First-principles data

GeH2F2 (C2/m)
functional: rVV10
calculated VBM–CBM gap: 2.67 eV

Mo2TiS8 (P-3m1), at 1 GPa
functional: HSE06+D3(BJ)
calculated VBM–CBM gap: 0.51 eV

Ni3PdTi2HfP4 (Pm), (001) in-plane biaxial strain of +2%, no out-of-plane cell relaxation
functional: optB88-vdW
calculated VBM–CBM gap: 0.00 eV

C8H32N4O16P4 (I-4), at 1 GPa
functional: HSE06+D3(BJ)
calculated VBM–CBM gap: 7.52 eV

Nb16CuPt (Cmmm), +1.6% biaxial strain in the (010) plane
functional: HSE06
calculated VBM–CBM gap: 0.00 eV

CaRuPb2O6 (R3), R3 order with 71% unlike pairs
functional: HISS
remark: doubtful
calculated VBM–CBM gap: 0.28 eV

CdCu2GeSeS3 (P1), P1 configuration, 67% heteroatomic pairs
functional: BLYP
calculated VBM–CBM gap: 0.48 eV

MnIr3O8 (R-3m)
functional: GAM
remark: doubtful
calculated VBM–CBM gap: 0.00 eV

Ti4MnMoNi2 (P4/mmm)
functional: HSE06
calculated VBM–CBM gap: 0.00 eV

dibarium trisilicate (P21), +0.75% biaxial strain parallel to (001)
functional: HSE06
calculated VBM–CBM gap: 6.25 eV

GaLaN2 (P3121)
functional: HSE06
calculated VBM–CBM gap: 3.82 eV

FeLaSrBaO6 (F-43m)
functional: HSE06
remark: not the ground state
calculated VBM–CBM gap: 2.12 eV

CuCdAs (I41md)
functional: r²SCAN+SOC
calculated VBM–CBM gap: 0.00 eV

Sn3AuPd12 (P4/mmm)
functional: r2SCAN
calculated VBM–CBM gap: 0.00 eV

Fe3Ge2 (R-3m), spins parallel
functional: HSE06
calculated VBM–CBM gap: 0.00 eV

Y2RePt3Si4 (P-4m2), +4.5% biaxial strain in the (001) plane
functional: HSE06
calculated VBM–CBM gap: 0.00 eV